Compound, Space group, Functional, 3d-projected electron count per V site in the occupied bands, EF-referenced center of mass of the occupied V 3d partial DOS [eV], 5d-projected electron count per Ir site in the occupied bands, EF-referenced center of mass of the occupied Ir 5d partial DOS [eV], 3d-projected electron count per Zn site in the occupied bands, EF-referenced center of mass of the occupied Zn 3d partial DOS [eV]
V3Ir4Zn, P4/mmm, DFT-r2SCAN, 3.8, -2.43, 8.0, -3.42, 10, -7.28